First-principles data

GdYO2S in P3m1 was studied in r²SCAN shifted to the HSE06 gap, where its long-wavelength index of refraction equals 2.17, its high-frequency dielectric constant equals 4.70, its real refractive index (589 nm) equals 2.23, its long-wavelength birefringence equals 0.004, its optical birefringence at 589 nm equals 0.004 and its Abbe number equals 29. Within r²SCAN+rVV10 shifted to the HSE06 gap, Ba3Al2P4 in Pnma is found to have a long-wavelength index of refraction of 2.80, a high-frequency dielectric constant of 7.82, a real refractive index (589 nm) of 3.24, a long-wavelength birefringence of 0.080, an optical birefringence at 589 nm of 0.133 and a direct optical absorption onset E_onset at 1 μm⁻¹ of 2.14 eV. Within r²SCAN shifted to the HSE06 gap, Sr3LaTa3O12 in R3m is found to have a long-wavelength index of refraction of 2.08, a high-frequency dielectric constant of 4.31, a real refractive index (589 nm) of 2.12, a long-wavelength birefringence of 0.054, an optical birefringence at 589 nm of 0.058 and an Abbe number of 33. Within r²SCAN+rVV10 shifted to the HSE06 gap, Sc2Se5O13 in P-1 is found to have a long-wavelength index of refraction of 2.02, a high-frequency dielectric constant of 4.06, a real refractive index (589 nm) of 2.06, a long-wavelength birefringence of 0.098, an optical birefringence at 589 nm of 0.108 and an Abbe number of 29. HgIn2TeS3 in P1 was studied in r²SCAN+rVV10 shifted to the HSE06 gap, where its long-wavelength index of refraction equals 2.64, its high-frequency dielectric constant equals 6.96, its real refractive index (589 nm) equals 3.00, its long-wavelength birefringence equals 0.093, its optical birefringence at 589 nm equals 0.134 and its direct optical absorption onset E_onset at 1 μm⁻¹ equals 1.78 eV. AgFe2GaTe4 in I-42m was studied in r²SCAN+rVV10 shifted to the HSE06 gap, where its long-wavelength index of refraction equals 2.85, its high-frequency dielectric constant equals 8.11, its real refractive index (589 nm) equals 3.39, its long-wavelength birefringence equals 0.016, its optical birefringence at 589 nm equals 0.059 and its direct optical absorption onset E_onset at 1 μm⁻¹ equals 2.09 eV. RuAsTe in P21/c was studied in r²SCAN shifted to the HSE06 gap, where its long-wavelength index of refraction equals 4.01, its high-frequency dielectric constant equals 16.1, its real refractive index (589 nm) equals 5.04, its long-wavelength birefringence equals 0.344, its optical birefringence at 589 nm equals 0.491 and its direct optical absorption onset E_onset at 1 μm⁻¹ equals 1.87 eV. Sr5Bi3H in I4/mcm was studied in r²SCAN+rVV10 shifted to the HSE06 gap, where its long-wavelength index of refraction equals 3.16, its high-frequency dielectric constant equals 9.99, its real refractive index (589 nm) equals 3.86, its long-wavelength birefringence equals 0.063, its optical birefringence at 589 nm equals 0.346 and its direct optical absorption onset E_onset at 1 μm⁻¹ equals 1.41 eV. Within r²SCAN+rVV10 shifted to the HSE06 gap, C15H9ClO in P21 is found to have a long-wavelength index of refraction of 1.96, a high-frequency dielectric constant of 3.84, a real refractive index (589 nm) of 2.10, a long-wavelength birefringence of 0.581, an optical birefringence at 589 nm of 0.767 and a direct optical absorption onset E_onset at 1 μm⁻¹ of 2.47 eV. Cs2NdSmSe4 in P2/m was studied in r²SCAN+rVV10 shifted to the HSE06 gap, where its long-wavelength index of refraction equals 2.29, its high-frequency dielectric constant equals 5.26, its real refractive index (589 nm) equals 2.46, its long-wavelength birefringence equals 0.090, its optical birefringence at 589 nm equals 0.129 and its direct optical absorption onset E_onset at 1 μm⁻¹ equals 3.09 eV. Within r²SCAN shifted to the HSE06 gap, SrS3O10 in P21/c is found to have a long-wavelength index of refraction of 1.55, a high-frequency dielectric constant of 2.40, a real refractive index (589 nm) of 1.56, a long-wavelength birefringence of 0.006, an optical birefringence at 589 nm of 0.007 and an Abbe number of 74. Within r²SCAN+rVV10 shifted to the HSE06 gap, ZnBrF in P21/c is found to have a long-wavelength index of refraction of 1.66, a high-frequency dielectric constant of 2.75, a real refractive index (589 nm) of 1.68, a long-wavelength birefringence of 0.145, an optical birefringence at 589 nm of 0.157 and an Abbe number of 37.